- a-InGaZnO4 cooled at a rate of 3 × 10¹² K/s, O atom (bonded to 2 In and 1 Ga; 2.60 Å from the defect) at an O vacancy holding two H (charge 0; as two H on metals; the missing O was bonded to 3 In and 1 Zn; nearest metals Zn at 1.9 Å, In at 2.2 Å, In at 2.2 Å, In at 2.3 Å and Ga at 3.1 Å): DFT (r2SCAN) (remark: not checked against measurements; a learned potential made the glass; with the core hole its sign may differ) initial-state O 1s binding-energy shift (relative to its element's mean in the defect-free film) -0.04 eV, initial-state O 1s binding-energy shift (relative to the same atom without the defect) 0.41 eV